ωB97X-D3(BJ) predicts that gaseous GeH(OMe)3⁻ (doublet, anion of: trimethoxygermane) (remark: the ion is at best metastable) has a θ_max(O–Ge–O) of 168 °.